Simulation summary

According to DFT-PBEsol, Rb3AgCl4 [Pm-3m] has a bulk modulus of 21 GPa. At the MACE-MPA-0 (machine-learned potential) level, RhAgCu2 [P4/mmm] shows an energy of formation of 0.11 eV per atom.